{"compound": "Cd8O2SeS5", "space_group": "Pm", "method": "WC", "remark": "doubtful: it includes the strain energy of another functional's geometry", "E_mix (ref. Cd4OS3 and Cd4OSe3, both Pmn21) [meV atom⁻¹]": -0.111}